Task: estimate the HSEsol result for the Rh-Co-Cu-Al compound RhCo2Cu2Al (space group Imm2).
Answer: theoretical VBM–CBM gap 0.00 eV

Task: estimate the MVS result for K2TiBr4I2 (space group C2/m).
Answer: theoretical VBM–CBM gap 1.64 eV

Task: estimate the r²SCAN result for In2GeS4 (space group I-4m2).
Answer: density 4.723 g/cm3, nearest-neighbor distance averaged over all atoms 2.549 angstrom, cell parameter a 5.412 angstrom, cell length c 10.34 angstrom and mean first-shell distance ⟨R⟩ for the S site 2.659 angstrom

Task: estimate the GGA-PBEsol result for ordered InTe0.25S0.75 (space group Pm) (remark: doubtful: it relaxed to a cell whose proportions differ from the given one's by over 8%).
Answer: theoretical VBM–CBM gap 0.42 eV